DFT results

| formula | symmetry | theory | remark | net spin moment [Bohr magnetons per atom] |
|---|---|---|---|---|
| Al$_4$As$_2$S$_3$ | C2, no. 5 | DFT-r2SCAN | - | 0.00 |
| strontium nickel aluminum oxide SrNi$_7$Al$_6$O$_{18}$ | P$\bar{1}$, no. 2 | r2SCAN+U | the magnetic order is undecided | 0.06 |